bilayer of ZrSSe (S-Zr-Se from the bottom) on GaSe in AbbA AbC stacking, site order bottom to top, uppercase = anion, coherently strained layers by HSE06-D3(BJ) on r²SCAN+rVV10 geometries (remark: not checked against measurements) → electrostatic potential difference (vacuum above minus vacuum below) -153.5 mV
AbC AcB-stacked PtSSe on ZrS2, with PtSSe ordered Se-Pt-S from the bottom, site order bottom to top, uppercase = anion, coherently strained layers by HSE06-D3(BJ) on r²SCAN+rVV10 geometries (remark: not checked against measurements) → electrostatic potential difference (vacuum above minus vacuum below) -762.7 mV
bilayer MoSSe with the S–S interface (Se–Mo–S/S–Mo–Se) and AbA BcB stacking, P = 2 GPa along the layer normal, ABC notation starting at the bottom, uppercase for anion sites by rev-vdW-DF2 (remark: not checked against measurements) → electrostatic potential difference (vacuum above minus vacuum below) -105.2 mV, rigid-layer shear (C) mode frequency 26.3 cm-1, layer-breathing mode (LBM) frequency for rigid layers 45.0 cm-1, valence band splitting at the K point (top two bands) 110 meV, interlayer electrostatic potential difference (top minus bottom, averaged over each layer's atoms) -102.7 mV
a bilayer of GaSe-type Ga2SeTe (Se-Ga-Ga-Te from the bottom) on ZrSe2 in AbC CaaC stacking, sites lettered from the bottom, anions in capitals, strained to a common lattice by HSE06-D3(BJ) on r²SCAN+rVV10 geometries (remark: not checked against measurements) → electrostatic potential difference (vacuum above minus vacuum below) 417.8 mV